First-principles data

The (100) surface of TaB in Cmcm (6.5 Å film) was studied in BEEF-vdW, where its DOS within ~0.2 eV of EF equals 0.707 states/eV per atom.